Simulation summary

Task: estimate the PBEsol result for trigonal IrPtCu (space group P3m1, #156).
Answer: density of states within about 0.2 eV of the Fermi level 1.293 states/eV per atom and mean Fermi velocity 3.377 10⁵ m/s

Q: What does PBE give for SmPd2Al2 (space group I4/mmm) (on the lattice of SmPd2Ga2)?
A: The net moment is 1.20 μB/atom.

Q: What does MACE-MPA-0 (machine-learned potential) give for monoclinic In2GeHfO7 (space group Cm, #8)?
A: The bulk modulus is 111 GPa.

Q: What does MACE-MPA-0 (machine-learned potential) give for hexagonal Co2MoVP4 (space group P-6m2, #187) (+3% uniaxial deformation along [0001])?
A: The energy relative to the unstrained cell is 8.973 meV/atom and the uniaxial stress, positive in tension is 7.463 GPa.